At the r²SCAN+U level, tetragonal Cr1 Ge1 Nb1 O6 (P4$_{2}$nm) (at 300 K) shows a wavenumber below which vibrational modes carry 50% of the heat current of 98 cm^-1 and a wavenumber below which vibrational modes carry 90% of the heat current of 261 cm^-1.